| compound | case | theory | remark | segregation energy from a substitutional site in bulk Ru (negative if bound) (most stable site) [eV] |
|---|---|---|---|---|
| hcp-Ru STGB (10-13)[1-210] with Ta solute | 1 solute atom per 0.67 nm² | RPBE | the same calculation in r2SCAN missed its lab check | -0.54 |